Calculated properties

Calculations on Rb2TiP2 [Ibam] with r2SCAN+rVV10 yield an electron effective mass of 2.20 electron masses.
With r2SCAN, we obtain for ordered CaZr0.5Ti0.5O3 [P2_1/c] a hole mass (normal to the ab plane) of 2.7 m_e, a hole mass (along a) of 3.9 m_e and a hole mass (along b) of 5.0 m_e.
Calculations on IrEuBa2O6 [C2/m] with HSE06 yield a theoretical band gap of 0.76 eV.
With r2SCAN+rVV10, we obtain for FeY [R-3m] an interband ε2 (0.5 eV) of 27, an interband ε2 (0.75 eV) of 27, an interband ε2 (1 eV) of 21, an interband ε2 (1.25 eV) of 23, an interband ε2 (1.5 eV) of 18 and an interband ε2 (2 eV) of 18.